- Y2ScInN4 (Cmmm): DFT-HSE06 calculated widest gap near the Fermi level 1.932 eV, calculated gap between filled and empty levels 1.932 eV